{"formula": "SmPd2Al3", "sg": "P6/mmm", "xc": "r²SCAN", "unscreened Drude plasma energy [eV]": 5.49, "minimum Drude plasma frequency over polarization directions [eV]": 5.40, "lowest plasmon energy [eV]": 15.12, "−Re(ε)/Im(ε) at a wavelength of 633 nm": 0.09, "solar absorptance of an opaque sample [%]": 42, "daylight transmission at 10 nm thickness [%]": 42}
{"formula": "Dy₄Sb₃", "sg": "I4̄3d, No. 220", "xc": "r2SCAN+rVV10", "unscreened Drude plasma energy [eV]": 2.38, "lowest plasmon energy [eV]": 15.46, "solar absorptance of an opaque sample [%]": 54, "daylight transmission at 10 nm thickness [%]": 43, "average imaginary part of the interband relative permittivity (800–2500 nm)": 21}
{"formula": "Ag5Zn2Sn", "sg": "Immm", "xc": "r²SCAN", "unscreened Drude plasma energy [eV]": 7.30, "minimum Drude plasma frequency over polarization directions [eV]": 6.74, "lowest plasmon energy [eV]": 8.45, "−Re(ε)/Im(ε) at a wavelength of 633 nm": 1.3, "solar absorptance of an opaque sample [%]": 19, "daylight transmission at 10 nm thickness [%]": 24}
{"formula": "Ba2IrCuGa6", "sg": "R-3m", "xc": "r²SCAN", "unscreened Drude plasma energy [eV]": 2.92, "minimum Drude plasma frequency over polarization directions [eV]": 2.78, "lowest plasmon energy [eV]": 12.04, "solar absorptance of an opaque sample [%]": 42, "daylight transmission at 10 nm thickness [%]": 21, "width of the photon-energy range with hyperbolic dispersion [eV]": 0.00}
{"formula": "Sc₄GaGeC₂", "sg": "P6̄m2, No. 187", "xc": "r²SCAN", "unscreened Drude plasma energy [eV]": 4.37, "minimum Drude plasma frequency over polarization directions [eV]": 0.32, "lowest plasmon energy [eV]": 13.14, "−Re(ε)/Im(ε) at a wavelength of 633 nm": 0.16, "solar absorptance of an opaque sample [%]": 47, "daylight transmission at 10 nm thickness [%]": 35}
{"formula": "Sc₈AsSe₃S₄", "sg": "R3̄m, No. 166", "xc": "r²SCAN", "unscreened Drude plasma energy [eV]": 3.74, "minimum Drude plasma frequency over polarization directions [eV]": 3.15, "lowest plasmon energy [eV]": 19.00, "−Re(ε)/Im(ε) at a wavelength of 633 nm": 0.71, "solar absorptance of an opaque sample [%]": 46, "daylight transmission at 10 nm thickness [%]": 68}
{"formula": "NbMnNi₂", "sg": "P4/mmm, No. 123", "xc": "r²SCAN", "unscreened Drude plasma energy [eV]": 4.13, "minimum Drude plasma frequency over polarization directions [eV]": 3.89, "lowest plasmon energy [eV]": 8.87, "solar absorptance of an opaque sample [%]": 40, "daylight transmission at 10 nm thickness [%]": 12, "width of the photon-energy range with hyperbolic dispersion [eV]": 0.00}
{"formula": "Nb₂NiRh₂", "sg": "C2/m, No. 12", "xc": "r²SCAN", "unscreened Drude plasma energy [eV]": 4.39, "minimum Drude plasma frequency over polarization directions [eV]": 4.12, "lowest plasmon energy [eV]": 11.28, "−Re(ε)/Im(ε) at a wavelength of 633 nm": 0.01, "solar absorptance of an opaque sample [%]": 36, "daylight transmission at 10 nm thickness [%]": 15}
{"formula": "Yb₂Pt", "sg": "Pnma, No. 62", "xc": "r²SCAN", "unscreened Drude plasma energy [eV]": 1.87, "minimum Drude plasma frequency over polarization directions [eV]": 1.76, "lowest plasmon energy [eV]": 12.03, "−Re(ε)/Im(ε) at a wavelength of 633 nm": 0.05, "solar absorptance of an opaque sample [%]": 43, "daylight transmission at 10 nm thickness [%]": 24}
{"formula": "Ca2Ag9Zn3", "sg": "C222", "xc": "r²SCAN", "unscreened Drude plasma energy [eV]": 5.20, "minimum Drude plasma frequency over polarization directions [eV]": 5.05, "lowest plasmon energy [eV]": 8.00, "−Re(ε)/Im(ε) at a wavelength of 633 nm": 2.0, "solar absorptance of an opaque sample [%]": 21, "daylight transmission at 10 nm thickness [%]": 36}
{"formula": "BaCuGa₃", "sg": "Cmcm, No. 63", "xc": "r²SCAN", "unscreened Drude plasma energy [eV]": 4.92, "minimum Drude plasma frequency over polarization directions [eV]": 4.40, "lowest plasmon energy [eV]": 11.73, "−Re(ε)/Im(ε) at a wavelength of 633 nm": 0.43, "solar absorptance of an opaque sample [%]": 38, "daylight transmission at 10 nm thickness [%]": 31}
{"formula": "Ti₄CSb₂", "sg": "Pbam, No. 55", "xc": "r²SCAN", "unscreened Drude plasma energy [eV]": 2.81, "minimum Drude plasma frequency over polarization directions [eV]": 2.14, "lowest plasmon energy [eV]": 17.93, "solar absorptance of an opaque sample [%]": 49, "daylight transmission at 10 nm thickness [%]": 28, "width of the photon-energy range with hyperbolic dispersion [eV]": 0.00}